Simulation summary

cubic Cu4AuU (No. 216), +2.4% [001] uniaxial strain, lateral dimensions fixed | MACE-MPA-0 (machine-learned potential) (remark: not the ground state) | energy relative to the unstrained structure 4.699 meV atom⁻¹ | σ_uniaxial (tensile > 0) 3.933 GPa
Co2Pt2Ni3 (Cmmm) | r2SCAN | formation enthalpy -0.04 eV per atom